- AlZnSrBa (space group R3m): HSE06 calculated bandgap 0.0 eV
- NbVC2 (space group P-6m2): PBEsol mean atomic volume 12 Å3/atom
- Cs2NaAlCl6 (space group Fm-3m): PBEsol lowest optical phonon frequency at Γ (imaginary shown as negative) 52.19 cm^-1, average lattice thermal conductivity at 300 K 0.660 W m⁻¹ K⁻¹, lattice thermal conductivity (κxx + κyy + κzz)/3 at 300 K with one isotope per element 0.662 W m⁻¹ K⁻¹
- La3LuSe4F4 (space group Imm2): HSE06 calculated bandgap 3.5 eV
- Cs3Ag3As2 (space group R-3m), on the lattice of Cs3Ag3P2: PBEsol static dielectric constant ε0 12
- TaMoIr10 (space group C2/m): HSE06 calculated bandgap 0.0 eV
- Al3Ga2InAs4Sb2 (space group Cm): PET-OMat-S (machine-learned potential) bulk elastic modulus 54 GPa
- PbHfGe2O8 (space group Cmmm): PBEsol isotropic aggregate VS 3.429 km s⁻¹, Debye temperature (elastic) 508.0 K